Calculated properties

Within PBEsol+DMFT, hexagonal MnFeP is found to have a maximum long-time d-shell magnetic moment in the paramagnetic phase of 2.798 μ_B and a maximum instantaneous local moment of a d shell of 3.120 μ_B. Within DFT-PBEsol, W_{Nb} in Nb2Pd9Bi (P4/mmm, tetragonal) (on 1 of 4 sublattice sites) is found to have a DOS within ~0.4 eV of EF of 0.809 states/eV per atom. Within DFT-PBEsol, the (110) facet of Ti2TaNi (P4/mmm, tetragonal) (6.3-Å-thick slab) is found to have an electron work function of 4.4 eV. Ge_{Al} (next to 2 As and 2 P) in Ga2AlP2As (Pmm2, orthorhombic) (on 1 of 4 sublattice sites) was studied in hybrid DFT (HSE06), where its calculated maximum bandgap in the neighbourhood of the Fermi energy equals 1.387 eV and its calculated highest occupied to lowest unoccupied eigenvalue gap equals 0.000 eV. Within r²SCAN+rVV10, the (110) facet of Rh4Co (I4/m, tetragonal) (12.5-Å-thick slab) is found to have a total magnetic moment per atom of 0.9 μ_B/atom. Within hybrid DFT (HSE06), HfAgGe2 (P4/nmm, tetragonal) is found to have a calculated band gap of 0.0 eV. Neutral P_{Al} (3-fold site) in Al2B2P3Sb (R3m, rhombohedral) (vs. pure elements, 32 atoms/cell) was studied in TM (remark: doubtful: it includes the strain energy of another functional's geometry), where its formation energy E_f equals 2.3 eV. The (101) surface of Ta5Mn4Rh (P4/mmm) (11.8 Å film) was studied in DFT-PBEsol, where its γ_surf equals 3.3 J/m2. Within DFT (r2SCAN), Ag8P (I4/mmm, tetragonal) is found to have a lattice parameter a of 8.646 Å and a unit-cell edge length c of 4.118 Å. Within r²SCAN-L, a 2D form of Hf3S3Se2Te (Cm, monoclinic) (layer number N = 1) (remark: doubtful: it includes the strain energy of another functional's geometry) is found to have a ΔEf of -1.5 eV atom⁻¹. TiCu5Au4 (C2/m) was studied in MACE-MPA-0 (machine-learned potential), where its ΔEf equals -0.1 eV atom⁻¹. The (11-20) surface of PtNi3Cu2Al4 (P3m1) (8.0 Å film) was studied in DFT-PBEsol, where its γ_surf equals 1.7 J/m2.